Computed values

CH₃C(C)OH adsorbed on the Ir (100) facet by rev-vdW-DF2 -> nearest surface Ir distance from adsorbate C 2.17 angstrom, longest C-C bond length in the adsorbate 1.48 angstrom, r(C–H) within the adsorbate 1.10 angstrom, r(C–O) within the adsorbate 1.31 angstrom, r(O–H) within the adsorbate 1.01 angstrom